First-principles data

According to PBE0-D3(BJ)//ωB97X-D3(BJ), the gas-phase dissociative ionization e⁻ + Ni(dmap) → Ni⁺ + dmap + 2 e⁻ (dmap: 1-dimethylamino-2-propoxo) (remark: not checked against measurements; the double hybrid and the other functionals disagree) has a thermochemical threshold E$_{th}$(0 K) of 11.25 eV.

At the PBE0-D3(BJ)//ωB97X-D3(BJ) level, the gas-phase dissociative electron attachment e⁻ + GaEtCl2 → GaEtCl⁻ + Cl (remark: not checked against measurements) shows a thermochemical threshold E$_{th}$(0 K) of 2.55 eV.

At the PBE0-D3(BJ)//ωB97X-D3(BJ) level, the gas-phase dissociative electron attachment e⁻ + ZrCl3(NHMe) → ZrCl2(NHMe)⁻ + Cl (remark: not checked against measurements) shows a thermochemical threshold E$_{th}$(0 K) of 4.24 eV.

According to PBE0-D3(BJ)//ωB97X-D3(BJ), the gas-phase dissociative electron attachment e⁻ + Ru(OAc)2 → Ru(OAc)⁻ + OAc (remark: not checked against measurements) has a thermochemical threshold E$_{th}$(0 K) of 3.44 eV.

According to CCSD(T)//ωB97X-D3(BJ), the gas-phase dissociative ionization e⁻ + OsH2 → OsH⁺ + H + 2 e⁻ (remark: not checked against measurements) has a thermochemical threshold E$_{th}$(0 K) of 10.90 eV.

According to B2GP-PLYP-D3(BJ)//ωB97X-D3(BJ), the gas-phase dissociative electron attachment e⁻ + AlH3(py) → AlH2(py)⁻ + H (py: pyridine) (remark: not checked against measurements; a ground state's spin is unsure) has a thermochemical threshold E$_{th}$(0 K) of 2.87 eV.

At the PBE0-D3(BJ)//ωB97X-D3(BJ) level, the gas-phase dissociative electron attachment e⁻ + CHBrI → CHBr⁻ + I (remark: not checked against measurements) shows a thermochemical threshold E$_{th}$(0 K) of 1.10 eV.

At the ωB97M-V//ωB97X-D3(BJ) level, the gas-phase dissociative ionization e⁻ + BCl2(NEtMe) → BCl2⁺ + NEtMe + 2 e⁻ (remark: not checked against measurements) shows a thermochemical threshold E$_{th}$(0 K) of 12.60 eV.

At the ωB97M-V//ωB97X-D3(BJ) level, the gas-phase dissociative ionization e⁻ + Si(NMe2)(OEt) → Si(OEt)⁺ + NMe2 + 2 e⁻ (remark: not checked against measurements) shows a thermochemical threshold E$_{th}$(0 K) of 9.91 eV.

According to ωB97M-V//ωB97X-D3(BJ), dissociative electron capture by gaseous VH$_{4}$ to give VH$_{3}$⁻ and atomic hydrogen (remark: not checked against measurements) has a thermochemical threshold E$_{th}$(0 K) of 0.09 eV.

According to CCSD(T)//ωB97X-D3(BJ), the formation of the InF$_{2}$⁺/H⁻ ion pair in electron collisions with free InHF$_{2}$ molecules (remark: not checked against measurements) has a thermochemical threshold E$_{th}$(0 K) of 11.23 eV.

According to CCSD(T)//ωB97X-D3(BJ), dissociative electron ionisation of an isolated NbOF$_{3}$ molecule into NbF$_{3}$⁺, atomic oxygen and 2 outgoing electrons (remark: not checked against measurements; some of this molecule's thresholds have a large triples correction) has a thermochemical threshold E$_{th}$(0 K) of 16.21 eV.

At the r²SCAN-D4//ωB97X-D3(BJ) level, the gas-phase ion-pair formation e⁻ + Sn(NEtMe)4 → Sn(NEtMe)3⁻ + NEtMe⁺ (rearranged) + e⁻ (remark: not checked against measurements) shows a thermochemical threshold E$_{th}$(0 K) of 5.17 eV.

At the r²SCAN-D4//ωB97X-D3(BJ) level, dissociative electron ionisation of an isolated CH$_{2}$I$_{2}$ molecule into CHI$_{2}$⁺, atomic hydrogen and 2 outgoing electrons shows a thermochemical threshold E$_{th}$(0 K) of 11.66 eV.

According to CCSD(T)//ωB97X-D3(BJ), dissociative electron capture by gaseous CoH$_{2}$Cl to give CoHCl⁻ and atomic hydrogen (remark: not checked against measurements; some of this molecule's thresholds have a large triples correction; a ground state's spin is unsure; a species has a lower, rearranged form) has a thermochemical threshold E$_{th}$(0 K) of -0.98 eV.

According to PBE0-D3(BJ)//ωB97X-D3(BJ), the gas-phase dissociative ionization e⁻ + BH(OiPr) → BH⁺ + OiPr + 2 e⁻ (remark: not checked against measurements) has a thermochemical threshold E$_{th}$(0 K) of 14.89 eV.

At the B2GP-PLYP-D3(BJ)//ωB97X-D3(BJ) level, the gas-phase dissociative electron attachment e⁻ + SnCl3(OMe) → SnCl3 + OCH3⁻ (remark: not checked against measurements) shows a thermochemical threshold E$_{th}$(0 K) of 1.57 eV.

At the ωB97M-V//ωB97X-D3(BJ) level, the dissociative (e,2e) reaction of gas-phase TaF$_{3}$(OH) leading to neutral TaF$_{2}$(OH) and the F⁺ ion (remark: not checked against measurements) shows a thermochemical threshold E$_{th}$(0 K) of 23.09 eV.

At the CCSD(T)//ωB97X-D3(BJ) level, the gas-phase dissociative ionization e⁻ + BiMe → Bi + CH3⁺ + 2 e⁻ (remark: not checked against measurements) shows a thermochemical threshold E$_{th}$(0 K) of 11.46 eV.

According to CCSD(T)//ωB97X-D3(BJ), the gas-phase dissociative electron attachment e⁻ + AlF2I → AlFI + F⁻ (remark: not checked against measurements) has a thermochemical threshold E$_{th}$(0 K) of 3.27 eV.

According to CCSD(T)//ωB97X-D3(BJ), the gas-phase dissociative electron attachment e⁻ + SiH2(iBu) → SiH2 + iBu⁻ (remark: not checked against measurements) has a thermochemical threshold E$_{th}$(0 K) of 2.52 eV.

According to ωB97M-V//ωB97X-D3(BJ), loss of a neutral Ti atom on electron ionization of gaseous Ti(NH$_{2}$) to leave NH$_{2}$⁺ and 2 free electrons (remark: not checked against measurements; a ground state's spin is unsure) has a thermochemical threshold E$_{th}$(0 K) of 14.38 eV.

At the r²SCAN-D4//ωB97X-D3(BJ) level, dissociative electron attachment to gas-phase ZrCl(OH) forming OH⁻ and ZrCl (remark: not checked against measurements; a ground state's spin is unsure) shows a thermochemical threshold E$_{th}$(0 K) of 3.90 eV.

According to ωB97M-V//ωB97X-D3(BJ), the gas-phase dissociative electron attachment e⁻ + Pt(CO)2(CNMe) → Pt(CO)2 + CNMe⁻ (as loosely held pieces) (CNMe: methyl isocyanide) (remark: not checked against measurements) has a thermochemical threshold E$_{th}$(0 K) of 1.37 eV.